Simulation summary

chalcopyrite magnesium germanium arsenide, carriers: electrons by a model fitted to full electron-phonon transport (PBEsol, on bands fitted to HSE06's) → optimal orientation-averaged n-type S²σ from a model fitted to full e-ph matrix elements 17 μW/(cm K²)